First-principles data

r2SCAN on r2SCAN+rVV10 geometries predicts that a Hf atom (bonded to 4 I, and to 2 O of the surface) of intact adsorbed HfI4 on amorphous HfO2 with 6.7 OH groups/nm² (coverage 0.84 per nm²) (remark: one small patch, and a learned potential made the glass) has a ground-state q_Bader(Hf) of 2.27 e, a Bader charge on Hf in the core-hole state, including the charge of the hole of 2.11 e and a screening electrons gained by the adsorbate with the core hole (Bader count, which overstates charge transfer) of 0.25.